Crystal	Space group	Case	Functional	Computed widest gap near the Fermi level [eV]	Computed gap between filled and empty levels [eV]
Cd5HgS3Se3	P3m1	Zn substituting for Hg, 1 in 4	HSE06	1.277	1.277